We ran DFT-PBEsol on TaAgCo₂ in #123 and found that its shear modulus (Hill average) is 77.29 GPa, its Young's modulus (Hill average) is 205.1 GPa, its elastic constant C11 is 291.3 GPa, its elastic constant C12 is 207.1 GPa, its elastic constant C13 is 141.3 GPa and its elastic constant C33 is 244.5 GPa.

We ran HSE12s on ZrCo₃B in #221 (on the lattice of ZrRh3B) (remark: doubtful; without LO-TO splitting) and found that its highest zone-center phonon frequency is 597 cm-1.

When Sr4SSe3 in P4/mmm is calculated with MS-PBEl (remark: doubtful), the mean electron effective mass is 0.41 m_e.

When NiAuIn in F-43m is calculated with WC, the volume is 18 Å³/atom.

We ran PET-OMAD-S (machine-learned potential) on Y₂AuAg in #225 and found that its volume is 23 Å³/atom.

When Zr₂PbGeS₆Se₂ in #8 is calculated with rVV10, the mean electron effective mass is 0.57 m_e.

We ran DFT-HSE06 on L12 Ni3Sn in Pm-3m (-1.5% biaxial strain in the (001) plane) and found that its density of states within about 0.2 eV of the Fermi level is 0.363 states/eV per atom, its mean Fermi velocity is 2.572 10⁵ m/s, its energy relative to the unstrained cell is 4.854 meV/atom and its mean in-plane stress, positive in tension is -4.237 GPa.

When TiNBr in #166 (-3% uniaxial strain along [11-20]) is calculated with vdW-DF-cx, the energy relative to the unstrained cell is 6.757 meV/atom and the uniaxial stress, positive in tension is -4.514 GPa.

We ran PET-OMat-S (machine-learned potential) on antiperovskite Li₃TeH and found that its volume is 15 Å³/atom.

When VMoTaO₆ in #102 is calculated with MACE-MPA-0 (machine-learned potential) (remark: not the ground state), the shear modulus (Hill average) is 82.36 GPa, the Young's modulus (Hill average) is 218.8 GPa, the elastic constant C11 is 263.5 GPa, the elastic constant C12 is 181.7 GPa, the elastic constant C13 is 163.9 GPa and the elastic constant C33 is 381.9 GPa.

When Cs₄Cu₄Te₃Se in #8 (-4.5% uniaxial strain along [100], other dimensions held) is calculated with DFT-r2SCAN, the mean distance to the nearest neighbour is 2.826 Å, the shortest distance from Se to its first shell of neighbours is 2.268 Å and the longest distance from Se to its first shell of neighbours is 2.268 Å.

We ran TASK on Sr2CaB2O6 in C2/m and found that its mean electron effective mass is 0.72 m_e.

We ran N12 on Ag2HgO4 in I41/a and found that its volume is 13 Å³/atom.

We ran RS-DDH on Sr2P2O2S3 in C2/m and found that its calculated smallest direct gap is 1.766 eV.

We ran DFT-PBEsol on CuNb₂Sb₃ in #115 (+1.5% uniaxial strain along [001]) and found that its volume is 19 Å³/atom.

When LaAgO2 in P63/mmc is calculated with DFT-r2SCAN, the lowest optical phonon at the zone centre (negative if imaginary) is 24.35 cm⁻¹.